Computed values

Sc2S2Se (space group #71) by LDA => polycrystalline shear wave velocity 3.270 km s⁻¹, ΘD (elastic) 390.1 K
Sc2HfGa (space group #123) by HSE06 => formation enthalpy -0.3 eV atom⁻¹
RbK4AuAs2 (space group R-3m) by MACE-MPA-0+D3(BJ) (machine-learned potential) => formation enthalpy -0.4 eV atom⁻¹
MoNi2Ga (space group #123) by r2SCAN => electron-phonon resistivity at 300 K 19 μΩ cm
Zr2MoC (space group #187) by HSE06 => density of electronic states g(E) within roughly 0.2 eV on either side of the Fermi level 0.658 states/eV per atom
Cu2Al2Te3S (space group C2) by PBEsol => mean distance between the aluminum site and the 4 closest atoms 2.545 Å
Cu2InGaTe2Se2 (space group #1) by PBEsol => min. optical phonon freq. at Γ (imag. as negative) 55.19 cm^-1
AgAl3Bi2Te2 (space group #115) by PBEsol => formation enthalpy -0.1 eV atom⁻¹